First-principles data

DFT (PBEsol) predicts that an isolated sheet of SnPt2S2Te2Se2 has a formation energy of -0.34 eV/atom.
SevenNet-0 (machine-learned potential) predicts that a sheet of FeSe [P4/nmm] (1 layer) (remark: doubtful: it includes the strain energy of another functional's geometry) has a formation energy of -0.29 eV/atom.
DFT (PBE) gives Sc3YAl2N6 [#5] a formation energy of -1.47 eV/atom.
DFT (PBE) gives Ba2TiVO6 [#123] a formation energy of -2.90 eV/atom.
SCAN gives CsAsO2 [Pbcm] (remark: doubtful: it includes the strain energy of another functional's geometry) a formation energy of -1.68 eV/atom.
DFT (PBEsol) gives GaNbSi2 [#4] a formation energy of -0.21 eV/atom.
DFT (PBE) predicts that In2ScGaAl4N8 [#8] has a formation energy of -0.85 eV/atom.
vdW-DF2 predicts that AgCuIn4 [I422] (remark: doubtful: it includes the strain energy of another functional's geometry) has a formation energy of 0.19 eV/atom.
DFT (PBE) predicts that BaSrMnSnO6 [#156] has a formation energy of -2.09 eV/atom.
r2SCAN meta-GGA gives ordered Sn0.25Ge0.75O2 [#47] (remark: doubtful: it includes the strain energy of another functional's geometry) a formation energy of -1.82 eV/atom.
DFT-LDA predicts that RhAsSe3 [C2/m] has a formation energy of -0.26 eV/atom.
PET-MAD-S 1.6 (machine-learned potential) predicts that Pb2CdHg3Se2Te4 [#8] has a formation energy of -0.36 eV/atom.
r2SCAN meta-GGA gives MgCdSSe [#156] a formation energy of -1.16 eV/atom.
DFT-LDA predicts that WMo3TeS4Se3 [#6] (remark: doubtful: it includes the strain energy of another functional's geometry) has a formation energy of -0.82 eV/atom.
PBEsol+D3(BJ) gives calcium nitride fluoride [#166] (remark: doubtful: it includes the strain energy of another functional's geometry) a formation energy of -2.19 eV/atom.
r2SCAN meta-GGA predicts that iron vanadate [#63] (remark: not the ground state) has a formation energy of -2.16 eV/atom. As measured, FeVO4 (P-1) has a formation enthalpy of -277.72 kcal/mol (298 K).